First-principles data

[transition-state theory on r²SCAN+rVV10] a single W adatom on Cu(111) with Ag in a quarter of its top layer (remark: not checked against measurements; the added element's arrangement is assumed; the prefactor is assumed, and may be tenfold off): surface exchange rate per path for the adatom at 25 °C = 0.012 s⁻¹, surface exchange rate per path for the adatom at 100 °C = 8.8 s⁻¹, surface exchange rate per path for the adatom at 250 °C = 16000 s⁻¹, surface exchange rate per path for the adatom at 400 °C = 980000 s⁻¹